Calculated properties

At the LAK with a full core hole on r2SCAN geometries level, the O atom (of those within 4 Å) whose 1s level changes most at an O vacancy (charge +2) in amorphous InGaZnO4 quenched at 3 K/ps (remark: such values missed their lab check; a learned potential made the glass; some sites aren't minima in HSE06; some sites include a lasting rearrangement of the glass) shows a mean change in the oxygen K-edge X-ray absorption onset energy of the same atom on introducing the defect (4 sites coordinated to 2 In and 2 Ga) of 0.20 eV, an average defect-induced shift in the absorption onset of the O K edge, same atom with and without the defect, for the 5 absorbing sites bonded to 2 In, 1 Ga and 1 Zn of 0.25 eV, a ΔE_onset(O K-edge), defect minus pristine at the same atom, mean of 3 sites bonded to 3 In of -0.81 eV, an average defect-induced shift in the absorption onset of the O K edge, same atom with and without the defect, for the 3 absorbing sites bonded to 1 In, 2 Ga and 1 Zn of 0.36 eV, an average defect-induced shift in the absorption onset of the O K edge, same atom with and without the defect, for the 4 absorbing sites bonded to 1 In, 1 Ga and 1 Zn of -0.51 eV and an average defect-induced shift in the absorption onset of the O K edge, same atom with and without the defect, for the 4 absorbing sites bonded to 1 In, 1 Ga and 2 Zn of -0.20 eV.